DFT results

We ran B2GP-PLYP-D3(BJ)//ωB97X-D3(BJ) on the gas-phase ion-pair formation e⁻ + MgCl(OSiMe3) → Mg(OSiMe3)⁺ (rearranged) + Cl⁻ + e⁻ (remark: not checked against measurements) and found that its thermochemical threshold energy at 0 K is 8.29 eV. When gaseous SiH(NHMe) (name: hydrido(methylamido)silicon) is calculated with ωB97X-D3(BJ), the Hirshfeld charge on the Si atom is 0.16 e, the Hirshfeld charge on the lone H on the central Si is -0.11 e and the Hirshfeld charge on the methylamido ligand is -0.04 e.